## amorphous In0.6Al0.4O1.5/GaN insulator-semiconductor interface
r²SCAN with hybrid band edges results
remark: a learned potential made the glass; this method failed a lab check: barrier for electrons
conduction band offset (insulator relative to the semiconductor): -0.474 eV

## Ni(001) on Ga2O3(100) (β-gallia structure)
r²SCAN+rVV10 with HSE06 band edges results
electron injection barrier: 0.53 eV
measured: Ni on Ga2O3 (β): Schottky barrier for electrons = 1.1 eV (2.8e+17 carriers per cm³, n-type, H3PO4 etched, ideality factor 1.05, I-V and C-V)

## Ta(110) on Ni2B(101)
r²SCAN+rVV10 results
equilibrium interface separation deq: 1.85 angstrom

## Cr(110) on Mo2C(111)
r²SCAN+rVV10 results
reversible work per unit area to separate the interface into two free surfaces: 3.57 J/m²
work of adhesion (capped at twice the metal surface energy): 3.57 J/m²
equilibrium wetting angle θeq: 82 degrees
equilibrium interface separation deq: 1.22 angstrom

## tetragonal MgTa2O6(101) on a monoclinic InNbO4(010) substrate
r²SCAN+rVV10 results
work per unit area to separate the interface into two free surfaces: 1.08 J/m²
shortest distance across the interface: 1.98 angstrom
interface dipole barrier: -0.57 eV

## cubic YPd3(100) contact on orthorhombic InS(100)
r²SCAN+rVV10 with HSE06 band edges results
remark: this method failed a lab check: a barrier's change between two metals on one substrate
electron injection barrier: -0.09 eV
hole injection barrier: 1.98 eV

## cubic Cu3TaTe4(100) on orthorhombic Na3AgO2(110)
r²SCAN+rVV10 with HSE06 band edges results
valence band offset (film relative to the substrate): -0.38 eV
conduction band offset (film relative to the substrate): -1.04 eV

## cubic InAs(111)A on a rhombohedral Cs2O(0001) substrate
r²SCAN+rVV10 results
work per unit area to separate the interface into two free surfaces: 0.40 J/m²
shortest distance across the interface: 3.99 angstrom
interface dipole barrier: 1.66 eV

## P4/nmm LaCuOSe(101) on R-3m KNdTe2(0001)
r²SCAN+rVV10 with HSE06 band edges results
remark: 4f levels left out
valence band offset (film relative to the substrate): -0.19 eV
conduction band offset (film relative to the substrate): 0.85 eV

## Sc(0001) on Pd2Si(11−21)
r²SCAN+rVV10 results
remark: this method failed its lab check
reversible work per unit area to separate the interface into two free surfaces: 3.76 J/m²
work of adhesion (capped at twice the metal surface energy): 3.00 J/m²
equilibrium wetting angle θeq: 0 degrees

## Sb(0001) on HfC(001)
r²SCAN+rVV10 results
reversible work per unit area to separate the interface into two free surfaces: 0.70 J/m²
work of adhesion (capped at twice the metal surface energy): 0.60 J/m²
equilibrium wetting angle θeq: 0 degrees
equilibrium interface separation deq: 2.67 angstrom

## α-Ga2O3(11-20)–Nb3Ir interface
DFT (r2SCAN) results
specific interfacial energy: -1.52 J/m²

## LaSi on BP(001)
r²SCAN with HSE06 band edges results
remark: this method failed a lab check: a barrier's change between two contacts on one III–V crystal; this method failed a lab check: a barrier's change between two nitrides or other such compounds on Si or Ge
electron injection barrier: 0.93 eV
hole injection barrier: 1.01 eV

## AgMg(110) on CaF2(110)
r²SCAN+rVV10 results
equilibrium interface separation deq: 2.14 angstrom

## GaN(10-10)–NbO interface
r²SCAN with HSE06 band edges results
remark: this method failed its lab check
electron injection barrier: 0.91 eV
hole injection barrier: 2.24 eV

## cubic NdHg(100) contact on tetragonal Cu2ZnSiTe4(001)
r²SCAN+rVV10 with HSE06 band edges results
remark: this method failed a lab check: a barrier's change between two metals on one substrate; 4f levels left out
electron injection barrier: 0.71 eV
hole injection barrier: 0.17 eV